Si₈C₇Ge (#6) ((001) plane strained biaxially by +0.5%) was studied in PET-OMAD-S (machine-learned potential), where its atomic volume equals 11.5 Å^3/atom.
ZnCaF₄ (#65) was studied in DFT (PBEsol), where its bulk modulus K equals 89 GPa.